Simulation summary

Pb3S2Se(1 0 0) (C2/m), 6.4 Å film by PW91 => ionization potential 4.45 eV
MgInAlO4(11-20) (R3m), 6.6 Å film by DFT-r2SCAN => ionization potential 6.06 eV
GeBi2Te4, Ti substituting for Bi (site 2 of 2) in a sheet, 1 in 8 by DFT-PBE (remark: doubtful) => ionization potential 4.34 eV
Mg2SSe (P3m1), (11-20) surface, 8.3 Å film by DFT-PBE => ionization potential 6.30 eV
Si2N2O (Cmc21), (010) surface, 11.0 Å film by HSEsol => ionization potential 7.58 eV
MgO, thin (110)-oriented layer, about 10 Å thick by DFT-PBEsol => ionization potential 4.67 eV
AlGa5Se6, nanosheet by HSE06@PBE (remark: doubtful) => ionization potential 6.12 eV
MoSSe (Cm), nanosheet, 1 layer by vdW-DF => ionization potential 5.81 eV
SrCa2F6, thin (110)-oriented layer, about 10 Å thick ({111} on the underlying cubic axes) by DFT-PBE => ionization potential 7.86 eV
CuPt-ordered Ga0.5Al0.5As(11-20) (R3m), 10.1 Å film by DFT (LDA) => ionization potential 5.27 eV
ordered AlAs0.4Sb0.6(1 0 0) (I-4m2), 4.2 Å film by DFT-PBEsol => ionization potential 5.11 eV
ordered ZnS0.5Se0.5(11-20) (P3m1), 5.9 Å film by DFT-HSE06 => ionization potential 6.72 eV
SnBiSbTe4 (R3m), nanosheet, 2 layers by optB88-vdW (remark: doubtful) => ionization potential 5.03 eV
wurtzite HgTe(10-10) (P63mc), 12.0 Å film by DFT-HSE06 => ionization potential 5.25 eV [experiment: HgTe (F-43m): ionisation energy = 5.5 eV (photoelectric threshold)]
SnSeS, thin (110)-oriented layer, about 8 Å thick ({100} on the underlying cubic axes), with Te for the outermost S by DFT-r2SCAN => ionization potential 5.54 eV
HfOS (P213), (001) surface, 5.6 Å film by HSE06@PBE => ionization potential 6.38 eV
ordered Cd0.5Zn0.5Cl2, nanosheet by DFT (LDA) => ionization potential 8.10 eV
α-cristobalite GeO2(0 0 1) (P41212), 7.2 Å film by DFT (LDA) => ionization potential 8.23 eV
ScZnAlO4 (R3m), (11-20) surface, 4.8 Å film by DFT-PBE => ionization potential 5.50 eV
chalcopyrite MgSnAs2(1 1 0), 8.6 Å film by PBE+D3 => ionization potential 5.14 eV
AlB3P2As2(11-20) (R3m), 8.5 Å film by PBE+D3(BJ) => ionization potential 5.01 eV
In2Te5(1 0 0) (I4/m), 8.0 Å film by PBE+D3(BJ) => ionization potential 5.07 eV
α-KBH4(1 1 0) (F-43m), 9.5 Å film by HSE06+D3(BJ) => ionization potential 7.45 eV
MgZn2Te3, thin (100)-oriented layer, about 11 Å thick ({110} on the underlying cubic axes), with Se for the outermost Te by DFT-HSE06 => ionization potential 5.98 eV
brookite TiO2(0 1 0) (Pbca), 13.8 Å film by DFT-HSE06 => ionization potential 8.83 eV [experiment: TiO2 (phase not stated): ionisation energy = 7.3 eV]
anticotunnite Na2S(0 0 1), 16.6 Å film by HSE06@PBE => ionization potential 4.69 eV
MgCdZn2O4 (Cm), (010) surface, 6.8 Å film by DFT-PBE => ionization potential 5.84 eV
In2CS (R3m), (11-20) surface, 5.7 Å film by DFT-PBEsol => ionization potential 4.80 eV
Rb2K3Cl5 (C2/m), (010) surface, 8.0 Å film by PBE0@PBE => ionization potential 6.87 eV
Sb4AsTe4Br, nanosheet by DFT-PBEsol (remark: doubtful) => ionization potential 5.26 eV
ordered As2S1.5Se1.5 (Cm), nanosheet, 2 layers by PBEsol+D3(BJ) (remark: doubtful) => ionization potential 5.08 eV
Ag2Se(1 0 0) (Cmcm), 6.9 Å film by HSE06@PBE => ionization potential 5.82 eV